When the (10-11) surface of ScZn2 (space group P63/mmc) (ending in half a plane of ScZn over Zn) is calculated with r²SCAN, the work function Φ is 3.72 eV.

When a (211) slab of Cr3Si-type V3As (outermost layer V, subsurface VAs) is calculated with r²SCAN, the work function Φ is 3.91 eV.

We ran r²SCAN on a (001) slab of tetragonal Rh2NdSi2 (space group I4/mmm, #139) (outermost layer half a plane of Nd, subsurface Si) and found that its work function Φ is 2.52 eV.

When a (110) slab of monoclinic RuZnO4 (space group P2/c, #13) (outermost layer O, subsurface O) is calculated with r²SCAN, the work function Φ is 6.34 eV.

We ran r²SCAN on a (001) slab of monoclinic Sn2Zn2Sr (space group P2_1/m, #11) (outermost layer Sr, subsurface Sn) and found that its work function Φ is 2.33 eV.

We ran r²SCAN on the (011) surface of Mn3B4 (space group Immm) (ending in Mn over B) and found that its work function Φ is 3.91 eV.

When a (114) slab of tetragonal Mn3Sr2As2O2 (space group I4/mmm, #139) (outermost layer half a plane of Mn, subsurface SrAs) is calculated with r²SCAN, the work function Φ is 3.42 eV.

When the (001) surface of Ta5GeB2 (space group I4/mcm) (ending in Ge over 2 Ta) is calculated with r²SCAN, the work function Φ is 4.98 eV.

We ran r²SCAN on a (100) slab of A15 vanadium-gallium (space group Pm-3n, #223) (outermost layer V2Ga, subsurface V) and found that its work function Φ is 4.45 eV.

When a (110) slab of cubic Cr2AlSe4 (space group Fd-3m, #227) (outermost layer Se, subsurface Cr) is calculated with r²SCAN, the work function Φ is 5.01 eV.

When a (100) slab of cubic Cu7LaO12 (space group Im-3, #204) (outermost layer 2 O, subsurface 2 O and 4 Cu) is calculated with r²SCAN, the work function Φ is 6.63 eV.

When a (10-10) slab of Ti2GeC MAX phase (outermost layer Ge (out of Ti2Ge), subsurface 2 Ti (out of Ti2Ge) and 2 C) is calculated with r²SCAN, the work function Φ is 4.05 eV.

When a (111) slab of cubic perovskite Rh3YB (outermost layer half a plane of B, subsurface YRh3) is calculated with r²SCAN, the work function Φ is 4.51 eV.

We ran r²SCAN on a (001) slab of tetragonal Pd2YSi2 (space group I4/mmm, #139) (outermost layer half a plane of Y, subsurface Si) and found that its work function Φ is 2.89 eV.

When a (100) slab of tetragonal InNi2Sc2 (space group P4/mbm, #127) (outermost layer Sc, subsurface Ni) is calculated with r²SCAN, the work function Φ is 3.37 eV.

We ran r²SCAN on a (0001) slab of hexagonal PtMgCe (space group P-62m, #189) (outermost layer Mg3Pt2, subsurface Ce3Pt) and found that its work function Φ is 3.50 eV.